{"compound": "interstitial H near the pseudomorphic Al0.5Ga0.5N/GaN(0001) interface", "system": "6.3 Å into the Al0.5Ga0.5N from interface 1, the Ga face, (0001), of GaN against Al0.5Ga0.5N, bonded to 1 Ga + 1 N at charge +1, bonded to 2 Al + 1 Ga at charge -1, Fermi level at the VBM of GaN, against H2 molecules", "method": "HISS", "remark": "one site in one model; its depth differs with its charge; not checked against measurements", "formation energy (charge -1) [eV]": 5.37}
{"compound": "amorphous indium zinc oxide with an atomic In:Zn ratio of 1:3", "system": "O atom (bonded to 1 In and 3 Zn; 2.77 Å from the defect) at an O vacancy holding two H (charge +2; as one H on metal and a hydroxyl; the missing O was bonded to 4 Zn; nearest metals Zn at 1.9 Å, Zn at 1.9 Å, Zn at 2.1 Å, Zn at 3.2 Å and Zn at 3.4 Å)", "method": "DFT (r2SCAN)", "remark": "not checked against measurements; a learned potential made the glass; without the cell's charged background, about 0.2 eV higher per unit of positive charge; with the core hole its sign may differ", "initial-state O 1s binding-energy shift (relative to its element's mean in the defect-free film) [eV]": 0.26, "initial-state O 1s binding-energy shift (relative to the same atom without the defect) [eV]": 0.26}